Calculated properties

interstitial O at the asymmetric 61.9° grain boundary (1 -5 5)/(-7 -1 1) (Σ17) in fluorite CoSi2, site ranked 1 of 77 from the most stable by a learned potential, 0.99 solute atoms per nm²; DFT (r2SCAN) (remark: not checked against measurements; may depend on the cell's size); segregation energy from its most stable site in bulk CoSi2 (negative if bound) -1.46 eV